Calculated properties

Task: estimate the MACE-MPA-0 (machine-learned potential) result for As substituting for Sn (5-fold site) in Ba3Au8Sn3 in P-1 (1 in 6).
Answer: substitution energy 0.16 eV

Task: estimate the MS-B86bl result for the (001) surface of ZrS2 in Fd-3m (5.1 Å film).
Answer: calculated smallest direct gap 1.697 eV